When Cs2MnS2 in Ibam is calculated with r²SCAN+rVV10, the energy separation to the next valence band of the same spin is 0.02 eV. When KCu2TiCl8 in P-1 is calculated with r²SCAN+U+rVV10, the energy separation to the next valence band of the same spin is 0.29 eV. When Nb2Br8Cl in P-1, No. 2 is calculated with r²SCAN+rVV10, the energy separation to the next valence band of the same spin is 1.35 eV. We ran r²SCAN+rVV10 on Tl3CeSc2S6 in C2/m and found that its energy separation to the next valence band of the same spin is 0.88 eV and its energy spacing ΔE between the α- and β-spin valence-band tops is 0.85 eV. When AgP2O6 in Cmcm is calculated with r2SCAN meta-GGA, the energy separation to the next valence band of the same spin is 0.00 eV. When Rb2PbNpS4 in P2/m, No. 10 is calculated with r²SCAN+rVV10, the energy separation to the next valence band of the same spin is 0.20 eV. We ran r²SCAN+U on CuCr2(P2O7)2 in P21/c, No. 14 and found that its energy separation to the next valence band of the same spin is 0.00 eV. When GdSb3O9 in P21/m, No. 11 is calculated with r2SCAN meta-GGA, the energy separation to the next valence band of the same spin is 0.00 eV. When TlCeCoF6 in P-31c is calculated with r²SCAN+U, the energy separation to the next valence band of the same spin is 0.00 eV and the energy spacing ΔE between the α- and β-spin valence-band tops is 1.84 eV. When KHg2SeBr8 in P-1, No. 2 is calculated with r²SCAN+rVV10, the energy separation to the next valence band of the same spin is 0.42 eV. When Ba5Y8Mn4O21 in I4/m is calculated with r²SCAN+U, the energy separation to the next valence band of the same spin is 0.00 eV. When Ba3Ce2O6 in C2/m, No. 12 is calculated with r²SCAN+U, the energy separation to the next valence band of the same spin is 0.02 eV.